DFT results

Calculations on Ca2ZrO4 [I4/mmm] with DFT-r2SCAN yield a hole mass (harmonic mean over directions) of 1.415 m_e. Calculations on Zr3TiO8 [P-43m] (at p = 2.5 GPa) with DFT-HSE06 (remark: doubtful) yield a hole mass (harmonic mean over directions) of 2.273 m_e. Calculations on LiAs3O8 [C2/m] with DFT-PBEsol yield a formation energy of -1.31 eV per atom. Calculations on Cd3HgS4 [Pmm2] with DFT-HSE06 yield a calculated band gap of 1.64 eV. Calculations on ScNbMn2 [P4/mmm] with DFT-PBEsol (remark: doubtful) yield a mean Fermi velocity of 2.987 10⁵ m/s. Calculations on Zr2SiGe3 [C2] (lattice parameters set to Ti2SiGe3 values) with DFT-PBEsol yield a calculated band gap of 0.00 eV. Calculations on Sc4In2BN7 [I4mm] with MACE-MPA-0 (machine-learned potential) yield a lowest optical phonon at the zone centre (negative if imaginary) of -586.2 cm⁻¹. Calculations on Na2ZnBr2I2 [P1] with DFT-r2SCAN yield a lowest optical phonon at the zone centre (negative if imaginary) of 30.57 cm⁻¹, a mean electronic relative permittivity of 2.821 and a long-wavelength refractive index (mean over directions) of 1.680. With DFT-PBEsol, we obtain for ZrNi6Ge6 [P6/mmm] an elastic constant C33 of 383.5 GPa, an elastic constant C44 of 68.88 GPa, a Poisson's ratio (Hill average) of 0.313, a longitudinal speed of sound in a polycrystal of 5.586 km/s, a transverse speed of sound in a polycrystal of 2.912 km/s and an elastic Debye temperature of 411.3 K. With DFT-PBEsol, we obtain for HfMoZr2Si4 [Pmmm] (lattice parameters set to HfMoW2Si4 values) a calculated band gap of 0.00 eV. With DFT-r2SCAN, we obtain for PuNi3 [Pm-3m] (remark: doubtful) a density of states within about 0.2 eV of the Fermi level of 1.574 states/eV per atom, a spin polarisation near the Fermi level of 93.12 %, a shear modulus (Hill average) of 14.64 GPa, a Young's modulus (Hill average) of 42.41 GPa, an elastic constant C11 of 185.2 GPa and an elastic constant C12 of 112.3 GPa. With DFT-PBEsol, we obtain for CrFe3 [Pmmn] a bulk modulus of 311 GPa.